DFT results

DFT-r2SCAN gives Ru-site Cu in the Σ5 (310)/[001] symmetric tilt GB of RuAl with the CsCl structure (areal solute density 1.18 atoms/nm²) (remark: not checked against measurements; the solute's site lies off the boundary plane; the functionals disagree on the sign) a most-stable-site segregation energy, bulk RuAl same-site reference, negative when bound of 0.04 eV.